Within r2SCAN+SOC, CaYRh4 (F-43m) is found to have a formation energy per atom of -0.6 eV/atom. CClN (Pmmn) (at 6 GPa) was studied in PET-OMAD-S+D3(BJ) (machine-learned potential), where its lowest zone-center optical phonon frequency (negative if imaginary) equals 124.7 cm-1.